Computed values

We ran r²SCAN+rVV10 on tetragonal Rb$_{2}$SiBrCl$_{5}$ (I4mm) and found that its effective mass of electrons is 0.54 mₑ.

When orthorhombic Rb$_{2}$P$_{2}$S$_{6}$ (Immm) is calculated with r²SCAN+rVV10, the effective mass of electrons is 0.90 mₑ.

When tetragonal LaBiCu$_{2}$O$_{2}$S$_{2}$ (P4mm) is calculated with r2SCAN, the effective mass of electrons is 0.31 mₑ.

When Ruddlesden-Popper dicalcium manganate (I4$_{1}$/acd) is calculated with r²SCAN+U, the effective mass of electrons is 0.46 mₑ.

When monoclinic LaHgO$_{2}$Cl (P2$_{1}$/m) is calculated with r2SCAN, the effective mass of electrons is 0.59 mₑ.

When monoclinic Mg$_{3}$Mn$_{2}$Si$_{4}$O$_{14}$ (C2/c) is calculated with r²SCAN+U, the effective mass of electrons is 10.00 mₑ.

When monoclinic Na$_{3}$CeU$_{2}$N$_{6}$ (C2/m) is calculated with r2SCAN, the effective mass of electrons is 12.00 mₑ.

We ran r²SCAN+rVV10 on SrYAuTeSe2 (Cmcm) and found that its effective mass of electrons is 0.81 mₑ.